a-GeAsS (atomic ratio Ge:As:S = 37:30:33) by r²SCAN+rVV10 (remark: a learned potential made the glass) => average As Born effective charge Z* -0.25 e, average Ge Born effective charge Z* 2.11 e, average S Born effective charge Z* -2.12 e
a-La–Al–O–N (25.5 at.% La, 16.3 at.% Al, 49.5 at.% O and 8.7 at.% N) by r²SCAN+rVV10 (remark: a learned potential made the glass) => average Al Born effective charge Z* 2.57 e, average La Born effective charge Z* 3.99 e, average N Born effective charge Z* -2.81 e, average O Born effective charge Z* -2.40 e